First-principles data

Calculations on BaSi(PO4)2 [C2/m] with r2SCAN meta-GGA yield a temperature coefficient of the valence band edge at room temperature (fixed lattice) of 0.42 meV/K, a VBM ZPR (fixed lattice) of 380 meV and a VBM renormalization at room temperature without thermal expansion of 453 meV. With r2SCAN meta-GGA, we obtain for ordered CuGaTe0.5S1.5 [C2] a temperature coefficient of the valence band edge at room temperature (fixed lattice) of -0.01 meV/K, a VBM ZPR (fixed lattice) of 14 meV and a VBM renormalization at room temperature without thermal expansion of 8 meV.